Relaxed structures from a DFT study of CH3 adsorbed on Ir(111) precovered with 1.9 (Cp) per nm²

They can include metastable forms and reference structures, such as a clean host or a free molecule. Learned potentials proposed many of the starting structures, and made any amorphous part.

A slab (C16H18Ir150), relaxed in rev-vdW-DF2 with the first 100 atoms held:
184
Lattice="13.643 0 0 -6.8215 11.8152 0 0 0 27.5" pbc="T T F"
Ir 1.364 0.788 6
Ir 4.093 0.788 6
Ir 6.821 0.788 6
Ir 9.55 0.788 6
Ir 12.279 0.788 6
Ir 0 3.151 6
Ir 2.729 3.151 6
Ir 5.457 3.151 6
Ir 8.186 3.151 6
Ir 10.914 3.151 6
Ir -1.364 5.514 6
Ir 1.364 5.514 6
Ir 4.093 5.514 6
Ir 6.822 5.514 6
Ir 9.55 5.514 6
Ir -2.729 7.877 6
Ir 0 7.877 6
Ir 2.729 7.877 6
Ir 5.457 7.877 6
Ir 8.186 7.877 6
Ir -4.093 10.24 6
Ir -1.364 10.24 6
Ir 1.364 10.24 6
Ir 4.093 10.24 6
Ir 6.822 10.24 6
Ir 0 0 8.228
Ir 2.729 0 8.228
Ir 5.457 0 8.228
Ir 8.186 0 8.228
Ir 10.914 0 8.228
Ir -1.364 2.363 8.228
Ir 1.364 2.363 8.228
Ir 4.093 2.363 8.228
Ir 6.822 2.363 8.228
Ir 9.55 2.363 8.228
Ir -2.729 4.726 8.228
Ir 0 4.726 8.228
Ir 2.729 4.726 8.228
Ir 5.457 4.726 8.228
Ir 8.186 4.726 8.228
Ir -4.093 7.089 8.228
Ir -1.364 7.089 8.228
Ir 1.364 7.089 8.228
Ir 4.093 7.089 8.228
Ir 6.821 7.089 8.228
Ir -5.457 9.452 8.228
Ir -2.729 9.452 8.228
Ir 0 9.452 8.228
Ir 2.729 9.452 8.228
Ir 5.457 9.452 8.228
Ir 0 1.575 10.456
Ir 2.729 1.575 10.456
Ir 5.457 1.575 10.456
Ir 8.186 1.575 10.456
Ir 10.914 1.575 10.456
Ir -1.364 3.938 10.456
Ir 1.364 3.938 10.456
Ir 4.093 3.938 10.456
Ir 6.822 3.938 10.456
Ir 9.55 3.938 10.456
Ir -2.729 6.301 10.456
Ir 0 6.301 10.456
Ir 2.729 6.301 10.456
Ir 5.457 6.301 10.456
Ir 8.186 6.301 10.456
Ir -4.093 8.665 10.456
Ir -1.364 8.665 10.456
Ir 1.364 8.665 10.456
Ir 4.093 8.665 10.456
Ir 6.821 8.665 10.456
Ir -5.457 11.027 10.456
Ir -2.729 11.027 10.456
Ir 0 11.027 10.456
Ir 2.729 11.027 10.456
Ir 5.457 11.027 10.456
Ir 1.364 0.788 12.684
Ir 4.093 0.788 12.684
Ir 6.821 0.788 12.684
Ir 9.55 0.788 12.684
Ir 12.279 0.788 12.684
Ir 0 3.151 12.684
Ir 2.729 3.151 12.684
Ir 5.457 3.151 12.684
Ir 8.186 3.151 12.684
Ir 10.914 3.151 12.684
Ir -1.364 5.514 12.684
Ir 1.364 5.514 12.684
Ir 4.093 5.514 12.684
Ir 6.822 5.514 12.684
Ir 9.55 5.514 12.684
Ir -2.729 7.877 12.684
Ir 0 7.877 12.684
Ir 2.729 7.877 12.684
Ir 5.457 7.877 12.684
Ir 8.186 7.877 12.684
Ir -4.093 10.24 12.684
Ir -1.364 10.24 12.684
Ir 1.364 10.24 12.684
Ir 4.093 10.24 12.684
Ir 6.822 10.24 12.684
Ir 5.456 0 14.892
Ir 8.193 0.011 14.898
Ir 10.915 0.011 14.905
Ir 1.366 2.377 14.906
Ir 4.09 2.381 14.905
Ir 6.835 2.355 14.907
Ir 9.553 2.358 14.912
Ir 12.268 2.351 14.915
Ir 0.013 4.715 14.916
Ir 2.728 4.724 14.916
Ir 5.447 4.715 14.914
Ir 8.191 4.723 14.901
Ir 10.908 4.719 14.902
Ir -4.09 7.104 14.909
Ir -1.361 7.088 14.888
Ir 1.373 7.093 14.921
Ir 4.089 7.082 14.895
Ir 6.823 7.095 14.902
Ir -2.743 9.446 14.901
Ir 0.012 9.446 14.908
Ir 2.721 9.445 14.909
Ir 5.461 9.45 14.903
Ir -5.456 9.453 14.912
Ir -6.807 11.813 14.913
Ir -4.108 11.81 14.907
Ir 2.73 1.56 17.047
Ir 6.812 3.947 17.049
Ir -2.697 11.046 17.043
Ir 2.731 10.999 17.042
Ir 5.442 11.03 17.048
Ir -0.004 1.574 17.067
Ir 5.457 1.555 17.064
Ir -1.352 3.951 17.058
Ir -2.715 6.305 17.072
Ir -0.04 6.317 17.052
Ir 2.743 6.327 17.137
Ir 5.481 6.312 17.057
Ir 8.187 6.277 17.051
Ir -1.359 8.65 17.063
Ir 4.094 8.668 17.067
Ir -0.028 11.03 17.059
Ir 9.551 3.967 17.154
Ir 1.352 8.681 17.215
Ir 6.793 8.65 17.156
Ir 8.154 1.566 17.268
Ir 10.938 1.572 17.279
Ir 1.34 3.938 17.271
Ir 4.119 3.933 17.273
Ir -4.074 8.642 17.27
Ir -5.466 11.049 17.273
C 9.548 3.367 19.198
C 2.757 5.743 19.189
C 7.318 8.943 19.199
C 8.791 1.092 19.312
C 10.281 1.085 19.315
C 8.358 2.463 19.273
C 10.729 2.452 19.279
C 1.977 3.478 19.313
C 3.467 3.456 19.312
C 3.928 4.818 19.273
C 1.558 4.854 19.268
C 8.698 8.37 19.274
C 1.287 8.791 19.331
C -3.979 9.434 19.311
C 7.515 10.425 19.276
C -4.722 10.725 19.312
H 0.711 9.673 19.646
H 4.029 2.628 19.747
H 7.403 2.807 19.673
H 11.683 2.788 19.689
H 4.887 5.147 19.677
H 0.607 5.211 19.666
H 8.882 7.372 19.674
H 0.795 7.894 19.736
H 2.311 8.87 19.728
H -2.981 9.345 19.743
H 6.746 11.082 19.684
H 8.214 0.278 19.751
H 10.844 0.26 19.753
H 1.392 2.673 19.761
H 9.551 4.255 19.843
H 2.772 6.634 19.826
H 6.548 8.5 19.843
H -4.294 11.627 19.752

A slab (C16H18Ir150), relaxed in rev-vdW-DF2 with the first 100 atoms held:
184
Lattice="13.643 0 0 -6.8215 11.8152 0 0 0 27.5" pbc="T T F"
Ir 1.364 0.788 6
Ir 4.093 0.788 6
Ir 6.821 0.788 6
Ir 9.55 0.788 6
Ir 12.279 0.788 6
Ir 0 3.151 6
Ir 2.729 3.151 6
Ir 5.457 3.151 6
Ir 8.186 3.151 6
Ir 10.914 3.151 6
Ir -1.364 5.514 6
Ir 1.364 5.514 6
Ir 4.093 5.514 6
Ir 6.822 5.514 6
Ir 9.55 5.514 6
Ir -2.729 7.877 6
Ir 0 7.877 6
Ir 2.729 7.877 6
Ir 5.457 7.877 6
Ir 8.186 7.877 6
Ir -4.093 10.24 6
Ir -1.364 10.24 6
Ir 1.364 10.24 6
Ir 4.093 10.24 6
Ir 6.822 10.24 6
Ir 0 0 8.228
Ir 2.729 0 8.228
Ir 5.457 0 8.228
Ir 8.186 0 8.228
Ir 10.914 0 8.228
Ir -1.364 2.363 8.228
Ir 1.364 2.363 8.228
Ir 4.093 2.363 8.228
Ir 6.822 2.363 8.228
Ir 9.55 2.363 8.228
Ir -2.729 4.726 8.228
Ir 0 4.726 8.228
Ir 2.729 4.726 8.228
Ir 5.457 4.726 8.228
Ir 8.186 4.726 8.228
Ir -4.093 7.089 8.228
Ir -1.364 7.089 8.228
Ir 1.364 7.089 8.228
Ir 4.093 7.089 8.228
Ir 6.821 7.089 8.228
Ir -5.457 9.452 8.228
Ir -2.729 9.452 8.228
Ir 0 9.452 8.228
Ir 2.729 9.452 8.228
Ir 5.457 9.452 8.228
Ir 0 1.575 10.456
Ir 2.729 1.575 10.456
Ir 5.457 1.575 10.456
Ir 8.186 1.575 10.456
Ir 10.914 1.575 10.456
Ir -1.364 3.938 10.456
Ir 1.364 3.938 10.456
Ir 4.093 3.938 10.456
Ir 6.822 3.938 10.456
Ir 9.55 3.938 10.456
Ir -2.729 6.301 10.456
Ir 0 6.301 10.456
Ir 2.729 6.301 10.456
Ir 5.457 6.301 10.456
Ir 8.186 6.301 10.456
Ir -4.093 8.665 10.456
Ir -1.364 8.665 10.456
Ir 1.364 8.665 10.456
Ir 4.093 8.665 10.456
Ir 6.821 8.665 10.456
Ir -5.457 11.027 10.456
Ir -2.729 11.027 10.456
Ir 0 11.027 10.456
Ir 2.729 11.027 10.456
Ir 5.457 11.027 10.456
Ir 1.364 0.788 12.684
Ir 4.093 0.788 12.684
Ir 6.821 0.788 12.684
Ir 9.55 0.788 12.684
Ir 12.279 0.788 12.684
Ir 0 3.151 12.684
Ir 2.729 3.151 12.684
Ir 5.457 3.151 12.684
Ir 8.186 3.151 12.684
Ir 10.914 3.151 12.684
Ir -1.364 5.514 12.684
Ir 1.364 5.514 12.684
Ir 4.093 5.514 12.684
Ir 6.822 5.514 12.684
Ir 9.55 5.514 12.684
Ir -2.729 7.877 12.684
Ir 0 7.877 12.684
Ir 2.729 7.877 12.684
Ir 5.457 7.877 12.684
Ir 8.186 7.877 12.684
Ir -4.093 10.24 12.684
Ir -1.364 10.24 12.684
Ir 1.364 10.24 12.684
Ir 4.093 10.24 12.684
Ir 6.822 10.24 12.684
Ir 0.002 0.004 14.891
Ir 8.185 0.008 14.902
Ir 10.911 0.016 14.9
Ir 1.366 2.383 14.908
Ir 4.091 2.375 14.904
Ir 6.833 2.35 14.914
Ir 9.548 2.359 14.912
Ir 12.268 2.357 14.907
Ir 0.011 4.719 14.918
Ir 2.727 4.723 14.916
Ir 5.445 4.712 14.914
Ir 8.194 4.72 14.902
Ir 10.911 4.723 14.901
Ir -4.09 7.102 14.909
Ir -1.361 7.097 14.902
Ir 1.367 7.095 14.922
Ir 4.082 7.08 14.895
Ir 6.824 7.086 14.891
Ir -5.441 9.443 14.898
Ir 0 9.443 14.925
Ir 2.714 9.445 14.909
Ir -2.729 9.455 14.913
Ir 5.452 9.453 14.893
Ir -4.077 11.809 14.91
Ir -1.376 11.809 14.912
Ir 2.723 1.56 17.043
Ir -5.494 11.042 17.041
Ir 0.006 11.048 17.047
Ir 2.736 11.005 17.039
Ir -0.005 1.551 17.066
Ir 5.458 1.577 17.066
Ir -1.354 3.949 17.055
Ir 6.81 3.953 17.053
Ir -2.731 6.28 17.055
Ir -0.032 6.307 17.053
Ir 2.745 6.326 17.138
Ir 5.488 6.324 17.054
Ir 8.169 6.3 17.071
Ir 4.113 8.675 17.067
Ir 6.799 8.658 17.068
Ir 5.474 11.015 17.066
Ir 9.549 3.967 17.155
Ir -1.359 8.642 17.15
Ir 1.376 8.681 17.2
Ir 8.163 1.573 17.275
Ir 10.945 1.569 17.273
Ir 1.339 3.934 17.274
Ir 4.12 3.934 17.27
Ir -4.127 8.645 17.261
Ir -2.726 11.054 17.27
C 9.554 3.367 19.199
C 2.759 5.737 19.189
C -1.898 8.932 19.193
C 8.818 1.085 19.313
C 10.307 1.09 19.313
C 8.371 2.452 19.277
C 10.742 2.461 19.276
C 1.984 3.469 19.312
C 3.474 3.452 19.31
C 1.562 4.845 19.271
C 3.932 4.814 19.271
C -3.284 8.379 19.269
C 1.433 8.813 19.314
C -4.236 9.455 19.301
C -2.074 10.416 19.271
C -3.476 10.737 19.304
H 10.883 0.272 19.746
H 4.038 2.627 19.747
H 7.417 2.789 19.685
H 11.696 2.804 19.679
H 4.89 5.147 19.672
H 0.611 5.198 19.674
H -3.481 7.385 19.675
H 2.475 8.88 19.66
H -5.237 9.38 19.727
H 0.892 9.707 19.659
H -1.299 11.063 19.685
H -3.892 11.642 19.748
H 8.253 0.264 19.757
H 1.402 2.66 19.756
H 9.55 4.254 19.845
H 2.777 6.626 19.828
H 0.96 7.921 19.751
H -1.14 8.478 19.841

A slab (C16H18Ir150), relaxed in rev-vdW-DF2 with the first 100 atoms held:
184
Lattice="13.643 0 0 -6.8215 11.8152 0 0 0 27.5" pbc="T T F"
Ir 1.364 0.788 6
Ir 4.093 0.788 6
Ir 6.821 0.788 6
Ir 9.55 0.788 6
Ir 12.279 0.788 6
Ir 0 3.151 6
Ir 2.729 3.151 6
Ir 5.457 3.151 6
Ir 8.186 3.151 6
Ir 10.914 3.151 6
Ir -1.364 5.514 6
Ir 1.364 5.514 6
Ir 4.093 5.514 6
Ir 6.822 5.514 6
Ir 9.55 5.514 6
Ir -2.729 7.877 6
Ir 0 7.877 6
Ir 2.729 7.877 6
Ir 5.457 7.877 6
Ir 8.186 7.877 6
Ir -4.093 10.24 6
Ir -1.364 10.24 6
Ir 1.364 10.24 6
Ir 4.093 10.24 6
Ir 6.822 10.24 6
Ir 0 0 8.228
Ir 2.729 0 8.228
Ir 5.457 0 8.228
Ir 8.186 0 8.228
Ir 10.914 0 8.228
Ir -1.364 2.363 8.228
Ir 1.364 2.363 8.228
Ir 4.093 2.363 8.228
Ir 6.822 2.363 8.228
Ir 9.55 2.363 8.228
Ir -2.729 4.726 8.228
Ir 0 4.726 8.228
Ir 2.729 4.726 8.228
Ir 5.457 4.726 8.228
Ir 8.186 4.726 8.228
Ir -4.093 7.089 8.228
Ir -1.364 7.089 8.228
Ir 1.364 7.089 8.228
Ir 4.093 7.089 8.228
Ir 6.821 7.089 8.228
Ir -5.457 9.452 8.228
Ir -2.729 9.452 8.228
Ir 0 9.452 8.228
Ir 2.729 9.452 8.228
Ir 5.457 9.452 8.228
Ir 0 1.575 10.456
Ir 2.729 1.575 10.456
Ir 5.457 1.575 10.456
Ir 8.186 1.575 10.456
Ir 10.914 1.575 10.456
Ir -1.364 3.938 10.456
Ir 1.364 3.938 10.456
Ir 4.093 3.938 10.456
Ir 6.822 3.938 10.456
Ir 9.55 3.938 10.456
Ir -2.729 6.301 10.456
Ir 0 6.301 10.456
Ir 2.729 6.301 10.456
Ir 5.457 6.301 10.456
Ir 8.186 6.301 10.456
Ir -4.093 8.665 10.456
Ir -1.364 8.665 10.456
Ir 1.364 8.665 10.456
Ir 4.093 8.665 10.456
Ir 6.821 8.665 10.456
Ir -5.457 11.027 10.456
Ir -2.729 11.027 10.456
Ir 0 11.027 10.456
Ir 2.729 11.027 10.456
Ir 5.457 11.027 10.456
Ir 1.364 0.788 12.684
Ir 4.093 0.788 12.684
Ir 6.821 0.788 12.684
Ir 9.55 0.788 12.684
Ir 12.279 0.788 12.684
Ir 0 3.151 12.684
Ir 2.729 3.151 12.684
Ir 5.457 3.151 12.684
Ir 8.186 3.151 12.684
Ir 10.914 3.151 12.684
Ir -1.364 5.514 12.684
Ir 1.364 5.514 12.684
Ir 4.093 5.514 12.684
Ir 6.822 5.514 12.684
Ir 9.55 5.514 12.684
Ir -2.729 7.877 12.684
Ir 0 7.877 12.684
Ir 2.729 7.877 12.684
Ir 5.457 7.877 12.684
Ir 8.186 7.877 12.684
Ir -4.093 10.24 12.684
Ir -1.364 10.24 12.684
Ir 1.364 10.24 12.684
Ir 4.093 10.24 12.684
Ir 6.822 10.24 12.684
Ir 2.723 0.004 14.922
Ir 5.455 0 14.89
Ir 8.194 0.002 14.895
Ir 10.921 0.016 14.916
Ir 1.372 2.356 14.905
Ir 4.082 2.356 14.909
Ir 6.83 2.361 14.897
Ir 9.556 2.364 14.911
Ir 12.268 2.356 14.909
Ir -0.001 4.73 14.903
Ir 2.732 4.74 14.905
Ir 5.459 4.726 14.89
Ir 8.204 4.727 14.918
Ir 10.904 4.718 14.906
Ir -4.092 7.104 14.908
Ir -1.359 7.089 14.9
Ir 1.368 7.092 14.909
Ir 4.081 7.086 14.9
Ir 6.823 7.106 14.905
Ir -2.742 9.442 14.919
Ir 0.02 9.448 14.917
Ir 2.717 9.448 14.907
Ir 5.466 9.44 14.918
Ir -5.454 9.452 14.913
Ir -6.813 11.812 14.895
Ir -1.34 3.949 17.05
Ir 1.362 3.91 17.045
Ir 8.18 6.284 17.048
Ir 4.103 8.671 17.045
Ir 0.011 1.572 17.062
Ir 5.46 1.571 17.071
Ir 8.159 1.563 17.144
Ir 4.116 3.944 17.064
Ir 6.791 3.952 17.052
Ir -2.716 6.309 17.062
Ir -0.023 6.284 17.147
Ir 5.454 6.281 17.062
Ir -1.378 8.677 17.056
Ir -2.686 11.047 17.052
Ir -0.006 11.046 17.073
Ir 2.725 11.017 17.053
Ir 5.445 11.036 17.053
Ir -5.466 11.051 17.142
Ir 2.738 1.594 17.22
Ir 10.933 1.555 17.279
Ir 9.54 3.966 17.268
Ir 2.745 6.274 17.274
Ir -4.062 8.664 17.276
Ir 1.354 8.689 17.277
Ir 6.792 8.655 17.27
C 8.665 1.855 19.193
C 0.484 6.577 19.194
C -5.481 10.462 19.192
C 10.046 1.286 19.277
C 2.802 1.693 19.337
C 11.009 2.353 19.316
C 8.857 3.337 19.27
C 10.262 3.642 19.311
C 1.862 5.998 19.273
C 2.831 7.059 19.317
C 0.685 8.058 19.274
C -4.702 8.196 19.312
C 7.45 8.174 19.308
C 2.092 8.353 19.316
C 6.99 9.536 19.271
C -4.283 9.571 19.274
H 10.229 0.29 19.682
H 3.307 0.8 19.735
H 1.777 1.752 19.732
H 3.364 2.583 19.656
H 8.079 3.99 19.667
H 2.039 4.999 19.675
H 6.89 7.346 19.743
H -0.084 8.719 19.678
H -3.333 9.927 19.676
H 6.032 9.865 19.678
H 7.889 1.41 19.828
H 12.004 2.269 19.755
H 10.683 4.546 19.753
H -0.286 6.135 19.839
H 3.823 6.965 19.758
H -4.121 7.388 19.758
H 2.517 9.255 19.759
H -5.496 11.351 19.832

A slab (C16H18Ir150), relaxed in rev-vdW-DF2 with the first 100 atoms held:
184
Lattice="13.643 0 0 -6.8215 11.8152 0 0 0 27.5" pbc="T T F"
Ir 1.364 0.788 6
Ir 4.093 0.788 6
Ir 6.821 0.788 6
Ir 9.55 0.788 6
Ir 12.279 0.788 6
Ir 0 3.151 6
Ir 2.729 3.151 6
Ir 5.457 3.151 6
Ir 8.186 3.151 6
Ir 10.914 3.151 6
Ir -1.364 5.514 6
Ir 1.364 5.514 6
Ir 4.093 5.514 6
Ir 6.822 5.514 6
Ir 9.55 5.514 6
Ir -2.729 7.877 6
Ir 0 7.877 6
Ir 2.729 7.877 6
Ir 5.457 7.877 6
Ir 8.186 7.877 6
Ir -4.093 10.24 6
Ir -1.364 10.24 6
Ir 1.364 10.24 6
Ir 4.093 10.24 6
Ir 6.822 10.24 6
Ir 0 0 8.228
Ir 2.729 0 8.228
Ir 5.457 0 8.228
Ir 8.186 0 8.228
Ir 10.914 0 8.228
Ir -1.364 2.363 8.228
Ir 1.364 2.363 8.228
Ir 4.093 2.363 8.228
Ir 6.822 2.363 8.228
Ir 9.55 2.363 8.228
Ir -2.729 4.726 8.228
Ir 0 4.726 8.228
Ir 2.729 4.726 8.228
Ir 5.457 4.726 8.228
Ir 8.186 4.726 8.228
Ir -4.093 7.089 8.228
Ir -1.364 7.089 8.228
Ir 1.364 7.089 8.228
Ir 4.093 7.089 8.228
Ir 6.821 7.089 8.228
Ir -5.457 9.452 8.228
Ir -2.729 9.452 8.228
Ir 0 9.452 8.228
Ir 2.729 9.452 8.228
Ir 5.457 9.452 8.228
Ir 0 1.575 10.456
Ir 2.729 1.575 10.456
Ir 5.457 1.575 10.456
Ir 8.186 1.575 10.456
Ir 10.914 1.575 10.456
Ir -1.364 3.938 10.456
Ir 1.364 3.938 10.456
Ir 4.093 3.938 10.456
Ir 6.822 3.938 10.456
Ir 9.55 3.938 10.456
Ir -2.729 6.301 10.456
Ir 0 6.301 10.456
Ir 2.729 6.301 10.456
Ir 5.457 6.301 10.456
Ir 8.186 6.301 10.456
Ir -4.093 8.665 10.456
Ir -1.364 8.665 10.456
Ir 1.364 8.665 10.456
Ir 4.093 8.665 10.456
Ir 6.821 8.665 10.456
Ir -5.457 11.027 10.456
Ir -2.729 11.027 10.456
Ir 0 11.027 10.456
Ir 2.729 11.027 10.456
Ir 5.457 11.027 10.456
Ir 1.364 0.788 12.684
Ir 4.093 0.788 12.684
Ir 6.821 0.788 12.684
Ir 9.55 0.788 12.684
Ir 12.279 0.788 12.684
Ir 0 3.151 12.684
Ir 2.729 3.151 12.684
Ir 5.457 3.151 12.684
Ir 8.186 3.151 12.684
Ir 10.914 3.151 12.684
Ir -1.364 5.514 12.684
Ir 1.364 5.514 12.684
Ir 4.093 5.514 12.684
Ir 6.822 5.514 12.684
Ir 9.55 5.514 12.684
Ir -2.729 7.877 12.684
Ir 0 7.877 12.684
Ir 2.729 7.877 12.684
Ir 5.457 7.877 12.684
Ir 8.186 7.877 12.684
Ir -4.093 10.24 12.684
Ir -1.364 10.24 12.684
Ir 1.364 10.24 12.684
Ir 4.093 10.24 12.684
Ir 6.822 10.24 12.684
Ir 5.455 0.011 14.907
Ir 8.184 0.013 14.898
Ir 10.916 -0.001 14.89
Ir 4.106 2.35 14.916
Ir -1.366 2.376 14.91
Ir 1.363 2.366 14.889
Ir 6.821 2.36 14.911
Ir 9.538 2.353 14.905
Ir -2.718 4.723 14.905
Ir -0.014 4.738 14.935
Ir 2.723 4.735 14.904
Ir 5.46 4.721 14.901
Ir 8.181 4.724 14.901
Ir -4.087 7.104 14.918
Ir -1.352 7.077 14.901
Ir 1.36 7.09 14.914
Ir 4.087 7.085 14.902
Ir 6.825 7.094 14.899
Ir -2.74 9.444 14.91
Ir 0.01 9.446 14.908
Ir 2.711 9.445 14.913
Ir 5.463 9.448 14.901
Ir -5.453 9.451 14.911
Ir -6.804 11.808 14.912
Ir -4.101 11.808 14.897
Ir 9.568 3.95 17.044
Ir -1.377 8.669 17.041
Ir -2.718 11.033 17.043
Ir -0.005 11.016 17.038
Ir 0.005 1.582 17.071
Ir 2.707 1.59 17.069
Ir 10.915 1.552 17.064
Ir 1.367 3.899 17.055
Ir 4.066 3.951 17.054
Ir 6.819 3.969 17.146
Ir -2.731 6.287 17.064
Ir 2.761 6.29 17.143
Ir 5.459 6.301 17.07
Ir 8.188 6.275 17.059
Ir 6.794 8.649 17.146
Ir 4.116 8.682 17.053
Ir 2.75 11.039 17.067
Ir 5.432 11.046 17.052
Ir -1.388 3.912 17.227
Ir 5.427 1.572 17.274
Ir 8.213 1.575 17.274
Ir -0.01 6.29 17.27
Ir -4.077 8.639 17.278
Ir 1.376 8.702 17.268
Ir -5.471 11.053 17.271
C 6.812 3.38 19.193
C 2.271 6.621 19.187
C 7.306 8.941 19.193
C 6.083 1.097 19.314
C 7.574 1.107 19.315
C 5.632 2.462 19.271
C 8.003 2.479 19.273
C -1.505 3.755 19.339
C 0.9 6.038 19.266
C -0.077 7.092 19.313
C 2.066 8.101 19.264
C 0.656 8.389 19.311
C 8.688 8.372 19.275
C -3.993 9.44 19.316
C 7.497 10.422 19.272
C -4.742 10.729 19.315
H 11.319 3.081 19.628
H 4.675 2.797 19.675
H 8.955 2.827 19.677
H -0.566 3.333 19.73
H 0.733 5.039 19.666
H 8.871 7.374 19.678
H 2.834 8.766 19.661
H 6.722 11.079 19.67
H 5.517 0.276 19.756
H 8.155 0.297 19.757
H 6.805 4.27 19.833
H -1.692 4.745 19.781
H 3.047 6.181 19.826
H -1.065 6.994 19.765
H 6.535 8.493 19.832
H 0.228 9.29 19.753
H -3 9.357 19.76
H -4.327 11.637 19.754
